First-principles data

With r2SCAN+rVV10, we obtain for YVSeS3 [P-1] a compression modulus of 20 GPa.
With r2SCAN, we obtain for Mn3RhP2 [Pmc21, no. 26] a compression modulus of 107 GPa.
Calculations on AgGaGeTe4 [I-4, no. 82] with r2SCAN+rVV10 yield a compression modulus of 34 GPa.
With r2SCAN, we obtain for LaNiIr [Imma] a compression modulus of 148 GPa.
Calculations on Ba2Cu2AlF11 [P32, no. 145] with r2SCAN yield a compression modulus of 62 GPa.
With r2SCAN, we obtain for Sr2MgPd4Sn3 [P-4m2, no. 115] a compression modulus of 77 GPa.
With r2SCAN+rVV10, we obtain for C20H10Cl2N2O2 [P-1, no. 2] a compression modulus of 20 GPa.
With r2SCAN, we obtain for NiCo3Cr8S16 [R3m, no. 160] a compression modulus of 91 GPa.